Computed values

crystal, functional, remark, charge-state transition level (2+/0) referenced to the VBM [eV], charge-state transition level (2+/0) under the CBM [eV], vacuum-referenced (+2/0) charge transition level [eV]
Te-for-S substitution in a freestanding 1T-phase HfS₂ monolayer, rev-vdW-DF2, such values missed their lab check, -0.31, 1.53, -6.83